Task: estimate the r²SCAN+rVV10 result for the (0001) surface plane of trigonal tungsten hexaazide (space group P-3) (remark: perhaps lowered by a distortion).
Answer: specific surface energy 0.11 J/m²

Task: estimate the r²SCAN+rVV10 result for the (10-12) surface of SrZn2Sb2 (space group P-3m1).
Answer: specific surface energy 0.60 J/m²